Calculated properties

GaAs (gallium monoarsenide), Au on the Ga site (Au_Ga), charge 0, spin 1, about C3v symmetry, nucleus: As with 4 Ga at 2.45 Å, 6.26 Å from the atom with the most spin, mean of 3 alike; DD-PBE0 on HSE06 geometries (remark: the ground state is unsure; sensitive to the k-mesh); ⁷⁵As nuclear quadrupole coupling constant: -3.29 MHz; Voronoi atomic spin population ρ: 0.022 electrons